Calculated properties

compound  symmetry  case  functional  remark  result
Nb4N3  I4/mmm  interstitial Zn (Zn_i) diffusion  RPBE on r2SCAN geometries  not checked against measurements; a lower path may be missing  barrier to migration parallel to the (001) plane 3.45 eV; upper bound on the migration barrier for three-dimensional diffusion 4.13 eV; solution energy at the highest saddle point, relative to bulk Zn 7.13 eV
otherwise bare Al0.25Ga0.75N(10-10)  -  reaction NH3(g) + CH3* → NH2* + CH4(g) (exchange with a surface group; the molecule's H atom bonds to the surface group's C atom, and the rest of the molecule stays on the surface) at a surface Ga atom, a neighbouring N bears H, 1.29 nm² cell  ωB97M-V//r2SCAN+rVV10  not checked against measurements; a higher saddle may lie on the way; one random arrangement of the alloy; the barrier may be largely the molecule's release from another site; the saddle covers only a later part of the step; the saddle covers only part of the step  energy barrier of the reverse surface reaction, from adsorbed products 0.74 eV
N2H4 on the unhydroxylated, clean rutile SnO2(110) slab  -  coverage 0.78 per nm², intact  r2SCAN+rVV10  -  net Bader charge of the adsorbate 0.22 e; VL shift upon adsorption -1.16 eV
amorphous Ga-Zn mixed oxide with a molar Ga-to-Zn ratio of 5:1  -  O atom (neighbours Ga at 1.85 Å (which has 4 O), Ga at 1.90 Å (4 O), Ga at 1.91 Å (5 O); 2.31 Å from the defect) at an O vacancy with one H 2.1 Å away (charge -1; as H on metal; the missing O was bonded to 3 Ga; the metals nearest to the vacant site are Ga at 1.5 Å, Ga at 1.7 Å, Ga at 2.5 Å, Ga at 3.5 Å and Zn at 3.5 Å)  LAK on r2SCAN geometries  such values missed their lab check; a learned potential made the glass; metals trap two of the electrons  C_Q (e²qQ/h) of ¹⁷O 4.58 MHz; electric field gradient asymmetry parameter 0.09
amorphous In-Ga-Zn-O (In:Ga:Zn = 1:1:4)  -  O atom (neighbours Zn at 1.92 Å (which has 4 O), Zn at 2.04 Å (4 O), Ga at 2.08 Å (4 O), In at 2.12 Å (5 O); 2.49 Å from the defect) at an O vacancy (charge 0; the missing O was bonded to 2 Ga and 2 Zn; nearest metals Ga at 1.5 Å, Ga at 1.6 Å, Zn at 2.5 Å, Zn at 2.8 Å and Zn at 3.3 Å), 1 eV broadening, energy scale calibrated to ZnO's measured peak  LAK with a full core hole on r2SCAN geometries  not checked against measurements; a learned potential made the glass; includes a lasting rearrangement of the glass  O K-edge absorption intensity at the top of peak 1 of 2 (as a cross section) 0.95 Mb; O K-edge XANES peak height (absolute cross section, 2nd of 2 peaks) 0.65 Mb
gaseous CCl4  -  name: carbon tetrachloride  binary-encounter-Bethe (BEB) theory on G0W0 levels//ωB97X-D3(BJ)  not checked against measurements  total electron-impact ionization cross section at 100 eV 14.5 Å²; total electron-impact ionization cross section at 200 eV 11.2 Å²; total electron-impact ionization cross section at 500 eV 6.43 Å²; total electron-impact ionization cross section at 1000 eV 3.85 Å²
amorphous Al2O3 with 7.2 OH per nm²  -  N atom (bonded to 2 C and Si) of intact adsorbed SiH2(NEt2)2, coverage 0.45 per nm²  HSE06 ΔSCF on r2SCAN+rVV10 geometries  not checked against measurements; one small patch, and a learned potential made the glass; the surface is metastable, as it has a lower form  N 1s CLS relative to N bonded to 2 C and one Si in free bis(diethylamino)silane 0.21 eV
IrAl  Pm-3m  vacancy-mediated migration of Sc, on Al's site, paired with a vacancy of Al  optB86b-vdW on r2SCAN geometries  not checked against measurements; activation energies built on it missed their lab check  migration barrier in all three dimensions 2.98 eV; energy of the highest solute–vacancy exchange transition state above the lowest-energy solute–vacancy pair 2.98 eV
gaseous Fe(CO)4(OH2)  -  name: aquatetracarbonyliron  G0W0@ωB97X-D3(BJ)//ωB97X-D3(BJ)  not checked against measurements  IE of occupied level 1, numbered from the top with degenerate levels merged 7.6 eV; IE of occupied level 2, numbered from the top with degenerate levels merged 8.8 eV; IE of occupied level 3, numbered from the top with degenerate levels merged 14.3 eV; IE of occupied level 4, numbered from the top with degenerate levels merged 14.5 eV; IE of occupied level 5, numbered from the top with degenerate levels merged 15.4 eV; IE of occupied level 6, numbered from the top with degenerate levels merged 15.6 eV
amorphous In-Ga oxide (In:Ga = 1:5)  -  O atom (bonded to 2 Ga; 3.16 Å from the defect) at interstitial H (charge +1; as a hydroxyl; nearest metals Ga at 2.4 Å, Ga at 2.5 Å, Ga at 2.6 Å, Ga at 2.8 Å and Ga at 3.1 Å)  LAK on r2SCAN geometries  such values missed their lab check; a learned potential made the glass; includes a lasting rearrangement of the glass; the sign means little, as η is near 1  C_Q (e²qQ/h) of ¹⁷O -4.99 MHz
(Ba,Nb)-codoped ZrO2 in the non-polar Pbcn phase, with Ba on 6.25% and Nb on 12.5% of cation sites  -  stress-free, one quasi-random Zr26Nb4Ba2O64 cell  HSE06 on r2SCAN+rVV10 geometries  not checked against measurements  calculated band-gap energy (counting any defect levels) 4.6 eV
amorphous GeSe2  -  reaction Ge-Se + NH3 → Ge-NH2 + H-Se of one molecule with one Ge-Se bond, at one 2.37 Å bond picked for a low transition state, with the attacked Ge bonded to 4 Se, and the leaving Se to 2 Ge at an angle of 101° to the bond  rev-vdW-DF2 on r2SCAN+rVV10 geometries  not checked against measurements; a learned potential made the glass  energy of the pre-reaction complex relative to the gas-phase molecule and the bare glass -0.37 eV